{"formula": "hexagonal SmH3", "sg": "P-3c1", "case": "hole transport", "xc": "r²SCAN+SOC", "remark": "The undoped crystal's own electrons and holes change the coefficient by 10 μV/K or more up to 10¹⁸ per cm³ at 300 K, up to 10¹⁹ at 600 K and up to 10¹⁹ at 900 K, and the second set's often at heavier doping and lower temperature too. Those values hang on the gap, and on giving electrons and holes the same relaxation time. r2SCAN usually makes a gap too narrow. In the DFT code and without spin-orbit coupling, HSE06 gives these bands a gap of 0.43 eV", "Seebeck coefficient at 600 K (doping 1e+18 per cm³) [μV/K]": 60, "Seebeck coefficient at 600 K (doping 1e+19 per cm³) [μV/K]": 186, "Seebeck coefficient at 600 K (doping 1e+20 per cm³) [μV/K]": 92}
{"formula": "Nd2O2S", "sg": "P-3m1", "case": "hole transport", "xc": "HSE06", "Seebeck coefficient at 600 K (doping 1e+18 per cm³) [μV/K]": 695, "Seebeck coefficient at 600 K (doping 1e+19 per cm³) [μV/K]": 496, "Seebeck coefficient at 600 K (doping 1e+20 per cm³) [μV/K]": 300, "Seebeck coefficient at 600 K (doping 1e+21 per cm³) [μV/K]": 115}
{"formula": "Bi2ZnTiO6", "sg": "Cm", "case": "conduction-band electrons", "xc": "HSE06+SOC", "Seebeck coefficient at 600 K (doping 1e+18 per cm³) [μV/K]": -490, "Seebeck coefficient at 600 K (doping 1e+19 per cm³) [μV/K]": -294, "Seebeck coefficient at 600 K (doping 1e+20 per cm³) [μV/K]": -123}
{"formula": "Lu4Zr3O12", "sg": "P-1", "case": "electrons", "xc": "r²SCAN+SOC", "Seebeck coefficient at 600 K (doping 1e+18 per cm³) [μV/K]": -690, "Seebeck coefficient at 600 K (doping 1e+19 per cm³) [μV/K]": -492, "Seebeck coefficient at 600 K (doping 1e+20 per cm³) [μV/K]": -297, "Seebeck coefficient at 600 K (doping 1e+21 per cm³) [μV/K]": -122}
{"formula": "CdSnSbAs", "sg": "Cc", "case": "electrons", "xc": "r²SCAN+SOC", "remark": "The undoped crystal's own electrons and holes change the coefficient by 10 μV/K or more up to 10¹⁸ per cm³ at 300 K, up to 10¹⁸ at 600 K and up to 10¹⁹ at 900 K, and the second set's often at heavier doping and lower temperature too. Those values hang on the gap, and on giving electrons and holes the same relaxation time. r2SCAN usually makes a gap too narrow. HSE06 gives these bands a gap of 0.09 eV", "Seebeck coefficient at 600 K (doping 1e+18 per cm³) [μV/K]": -74, "Seebeck coefficient at 600 K (doping 1e+19 per cm³) [μV/K]": -77}
{"formula": "Ga2Te5", "sg": "I4/m", "case": "conduction-band electrons", "xc": "r²SCAN+SOC", "remark": "The undoped crystal's own electrons and holes change the coefficient by 10 μV/K or more up to 10¹⁸ per cm³ at 900 K, and the second set's often at heavier doping and lower temperature too. Those values hang on the gap, and on giving electrons and holes the same relaxation time. r2SCAN usually makes a gap too narrow. HSE06 gives these bands a gap of 1.44 eV", "Seebeck coefficient at 600 K (doping 1e+18 per cm³) [μV/K]": -565, "Seebeck coefficient at 600 K (doping 1e+19 per cm³) [μV/K]": -370, "Seebeck coefficient at 600 K (doping 1e+20 per cm³) [μV/K]": -195, "Seebeck coefficient at 600 K (doping 1e+21 per cm³) [μV/K]": -88}
{"formula": "MoTeO6", "sg": "R-3", "case": "holes", "xc": "HSE06+SOC", "Seebeck coefficient at 600 K (doping 1e+18 per cm³) [μV/K]": 811, "Seebeck coefficient at 600 K (doping 1e+19 per cm³) [μV/K]": 613, "Seebeck coefficient at 600 K (doping 1e+20 per cm³) [μV/K]": 415, "Seebeck coefficient at 600 K (doping 1e+21 per cm³) [μV/K]": 219}
{"formula": "Zn2SiSe4", "sg": "I-42m", "case": "electrons", "xc": "r²SCAN+SOC", "Seebeck coefficient at 600 K (doping 1e+18 per cm³) [μV/K]": -401, "Seebeck coefficient at 600 K (doping 1e+19 per cm³) [μV/K]": -212, "Seebeck coefficient at 600 K (doping 1e+20 per cm³) [μV/K]": -80}
{"formula": "CaZn3O4", "sg": "Amm2", "case": "conduction-band electrons", "xc": "r²SCAN+SOC", "Seebeck coefficient at 600 K (doping 1e+18 per cm³) [μV/K]": -411, "Seebeck coefficient at 600 K (doping 1e+19 per cm³) [μV/K]": -221, "Seebeck coefficient at 600 K (doping 1e+20 per cm³) [μV/K]": -76}
{"formula": "HfS2", "sg": "P63/mmc", "case": "conduction-band electrons", "xc": "HSE06+SOC", "Seebeck coefficient at 600 K (doping 1e+18 per cm³) [μV/K]": -636, "Seebeck coefficient at 600 K (doping 1e+19 per cm³) [μV/K]": -438, "Seebeck coefficient at 600 K (doping 1e+20 per cm³) [μV/K]": -246, "Seebeck coefficient at 600 K (doping 1e+21 per cm³) [μV/K]": -92}
{"formula": "RbPaF6", "sg": "Cmme", "case": "conduction-band electrons", "xc": "HSE06+SOC", "remark": "The electrons are so heavy that they may hop rather than move in bands, which the calculation assumes", "Seebeck coefficient at 600 K (doping 1e+18 per cm³) [μV/K]": -796, "Seebeck coefficient at 600 K (doping 1e+19 per cm³) [μV/K]": -598, "Seebeck coefficient at 600 K (doping 1e+20 per cm³) [μV/K]": -399, "Seebeck coefficient at 600 K (doping 1e+21 per cm³) [μV/K]": -193}
{"formula": "Ba3HfSn2O9", "sg": "P-3m1", "case": "holes", "xc": "HSE06+SOC", "Seebeck coefficient at 600 K (doping 1e+18 per cm³) [μV/K]": 797, "Seebeck coefficient at 600 K (doping 1e+19 per cm³) [μV/K]": 598, "Seebeck coefficient at 600 K (doping 1e+20 per cm³) [μV/K]": 400, "Seebeck coefficient at 600 K (doping 1e+21 per cm³) [μV/K]": 203}